First-principles data

Q: What does r²SCAN+rVV10 give for a Si atom (in ClSi; bonded to Cl, and to 2 N of the surface) of reacted SiCl2 (split into ClSi (on N and Ta) and Cl (on Ta)) on TaN(100) (cubic, clean, distorted) (coverage 0.65 per nm²) (remark: the thin slab distorts; the surface is metastable, as it has a lower form; includes a rearrangement of the slab; other products may be lower)?
A: The bond length Si-Cl is 2.26 Å, the shortest bond length Si-N (to the surface) is 1.72 Å, the longest bond length Si-N (to the surface) is 1.81 Å and the height above the adsorbate-free surface's top heavy atom is 1.2 Å.